DFT results

formula & space group & case & functional & remark & defect formation energy [eV] \\
\hline
SnPdS & P2$_{1}$3 & neutral antisite sulfur on the palladium sublattice (SPd), pure-element reservoirs, 24-atom supercell & PBEsol & - & 1.20 \\
Zn$_{10}$Cu$_{2}$Sc & P-1 & neutral interstitial boron atom (B$_\text{i}$), pure-element reservoirs, 26-atom supercell & r2SCAN+D3(BJ) & doubtful: it includes the strain energy of another functional's geometry & 1.46 \\
NbTaK$_{2}$O$_{6}$ & Imm2 & neutral oxygen vacancy (VO) (site 1 of 3), pure-element reservoirs, 30-atom supercell & r2SCAN & - & 5.93 \\
SnAlMg$_{14}$ & P312 & neutral magnesium vacancy (VMg) (next to 1 Al, 10 Mg and 1 Sn), pure-element reservoirs, 48-atom supercell & LAK & doubtful: it includes the strain energy of another functional's geometry & 0.73 \\
Ga$_{7}$InTeSe$_{7}$ & P1 & neutral selenium vacancy (VSe) (site 5 of 7), pure-element reservoirs, 32-atom supercell & GAM & doubtful: it includes the strain energy of another functional's geometry & 2.34 \\
Nb$_{2}$Ti$_{3}$CN$_{4}$ & I4mm & neutral titanium vacancy (VTi) (site 3 of 3), pure-element reservoirs, 50-atom supercell & PET-OMat-S (machine-learned potential) & - & 2.59 \\
AlIn$_{3}$P$_{2}$As$_{2}$ & P3m1 & neutral arsenic vacancy (VAs) (next to 4 In), pure-element reservoirs, 32-atom supercell & MACE-MPA-0 (machine-learned potential) & - & 1.79 \\
AlNb$_{3}$C$_{2}$N$_{2}$ & P3m1 & neutral niobium vacancy (VNb) (next to 4 C), pure-element reservoirs, 32-atom supercell & r2SCAN & - & 3.42 \\